compound  symmetry  system  functional  remark  result
amorphous InGaZnO_x (In/Ga/Zn molar ratio 3/2/1)  -  O atom (bonded to 3 In and 1 Zn; 3.64 Å from the defect) at an O vacancy with one H 2.8 Å away (charge -1; as H on metal; the missing O was bonded to 4 In; the metals nearest to the vacant site are In at 1.7 Å, In at 2.0 Å, In at 2.2 Å, In at 2.4 Å and Ga at 3.4 Å)  LAK on r2SCAN geometries  such values missed their lab check; a learned potential made the glass; it may ionize in a larger cell; metals trap two of the electrons, and in HSE06 such forms are almost never as stable as charge +1  quadrupole coupling C_Q of ¹⁷O 3.01 MHz
Al substituting for Mo adjacent to V_S in free-standing monolayer 2H-MoS2  -  -  HSE  such values missed their lab check  transition level above valence band (+1/0) 0.26 eV; transition level below conduction band (+1/0) 1.96 eV; transition level relative to the vacuum level (+1/0) -6.12 eV; transition level above valence band (0/-1) 1.14 eV; transition level below conduction band (0/-1) 1.08 eV; transition level relative to the vacuum level (0/-1) -5.24 eV
low-density a-InGaZnO4 (ρ = 5.24 g/cm³)  -  In atom (neighbours O at 2.11, 2.11, 2.12, 2.24 and 2.39 Å; nearest metal Ga at 2.87 Å; 4.89 Å from the defect) at an O vacancy holding one H (charge 0; as H on metal; the missing O was bonded to 1 In, 1 Ga and 1 Zn; nearest metals In at 1.5 Å, Ga at 1.8 Å, Zn at 2.2 Å, Zn at 3.4 Å and Zn at 3.5 Å)  HSE06 on r2SCAN geometries  a learned potential made the glass; this form is never the stable one in HSE06  net s spin on the atom (in its PAW sphere) 0.007 electrons; net p spin on the atom (in its PAW sphere) 0.003 electrons; net d spin on the atom (in its PAW sphere) 0.000 electrons
transition-state structure for F diffusing into the Ru(10-11) slab  -  1.5 F/nm², most stable subsurface site at depth ≤ 2.15 Å ↔ most stable site at depth 2.15–4.3 Å  rev-vdW-DF2  the saddle leads to a state with a displaced host atom  largest displacement of a host atom 0.92 Å; strain energy of the host lattice 4.03 eV
Ru(CH3)Cl3(a) → RuCl3(a) + CH3(a), RuAl(110), Al/Ru termination  -  -  harmonic transition-state theory on RPBE//rev-vdW-DF2  -  log10 of the forward rate constant in s⁻¹ (200 °C) 5.6; log10 of the forward rate constant in s⁻¹ (300 °C) 6.9; log10 of the forward rate constant in s⁻¹ (400 °C) 7.9; log10 of the backward rate constant in s⁻¹ (300 °C, per site at unit coverages) 11.2
thermal ALD of Ni on Ni(111) from Ni(dmap)2, then NH3, then H2  -  doses: 10 Pa for 2 s then 100 Pa for 10 s then 100 Pa for 10 s, with 5 s purges, dmap: 1-dimethylamino-2-propoxide  a mean-field microkinetic model on rev-vdW-DF2 (worse than guessing on published processes)  this model missed its lab check; may miss an oxide, with no Hubbard U; the model has no sink for the precursor's carbon, so any that stays limits growth; the precursor may go on decomposing, so the real window may end far lower; the film may be impure  lowest temperature of the ALD window (scanned from 50 to 400 °C) 200 °C
amorphous In-Ga-Zn oxide (In:Ga:Zn = 2:3:1)  -  In atom (bonded to 5 O; 3.66 Å from the defect) at an O vacancy holding one H (charge +1; as H on metal; the missing O was bonded to 2 In and 2 Ga; nearest metals Ga at 1.9 Å, Ga at 2.4 Å, In at 2.4 Å, In at 2.8 Å and In at 3.4 Å)  HSE06 on r2SCAN geometries  such values missed their lab check, which had only other elements; a learned potential made the glass  quadrupole coupling C_Q of ¹¹⁵In 206 MHz
antiparallel-stacked MgBr2 bilayer in the AbC AcB configuration  -  site order: bottom to top, uppercase = anion  DFT-LDA  not checked against measurements  valence band maximum relative to the vacuum above -7.419 eV; conduction band minimum relative to the vacuum above -2.830 eV
dissociation of adsorbed BH3 into adsorbed BH2 and H on B-precovered Ir(111) (21.3 B atoms per nm²)  -  slab area 1.03 × 10⁻¹⁴ cm² per cell  harmonic transition-state theory on r2SCAN+rVV10//rev-vdW-DF2  the same calculation in rev-vdW-DF2 missed its lab check on clean surfaces' barriers; the surface itself rearranges; the layer rearranges into a higher form than its reference, and a lower one may exist; the search may have missed a lower arrangement of the layer  log10 of the forward rate constant in s⁻¹ (200 °C) 10.3; log10 of the forward rate constant in s⁻¹ (300 °C) 10.9; log10 of the forward rate constant in s⁻¹ (400 °C) 11.4; log10 of the backward rate constant in s⁻¹ (300 °C, per site at unit coverages) 3.3; log10 of the reaction probability per collision from the gas (300 °C) 0.0
4H-carborundum  #186  pair made of a silicon vacancy and a boron dopant on a carbon site (VSi–BC), Si at the h site, C at the k site, total moment 1 μB for q = 0 and 2 μB for q = -1, metastable geometry for q = 0  HISS  the same atoms are lower as another defect; may be a broken-symmetry spin state; such values missed their lab check  relaxation energy (charge 0, from the geometry of charge -1) 0.31 eV; Huang Rhys factor (charge 0, from the geometry of charge -1) 5.4; effective phonon energy (charge 0, along the 0/-1 configuration coordinate) 47 meV; relaxation energy (charge -1, from the geometry of charge 0) 0.30 eV; Huang Rhys factor (charge -1, from the geometry of charge 0) 5.4; effective phonon energy (charge -1, along the 0/-1 configuration coordinate) 45 meV
monoclinic hafnium(IV) oxide  #14  pair made of a lithium interstitial and a tin dopant on a hafnium site (Li_i–Sn_Hf), charge 0, spin 1/2, about C1 symmetry, nucleus: Sn with 6 O at 2.05 to 2.45 Å and 1 Li at 2.40 Å, part of the defect and with the most spin  HSE  this charge is never the stable one  net spin on the atom (in its Voronoi cell) 0.394 electrons; net s spin on the atom (in its PAW sphere) 0.498 electrons; net p spin on the atom (in its PAW sphere) 0.058 electrons; net d spin on the atom (in its PAW sphere) -0.003 electrons; net f spin on the atom (in its PAW sphere) 0.001 electrons
post-reaction complex of the ligand exchange WO2(C2H5)Cl + Zn(C2H5)2 → WO2(C2H5)2 + Zn(C2H5)Cl in the gas phase  -  S = 0  r2SCAN-D4//ωB97X-D3(BJ)  not checked against measurements  enthalpy at 298 K relative to the separated reactants -107.3 kJ/mol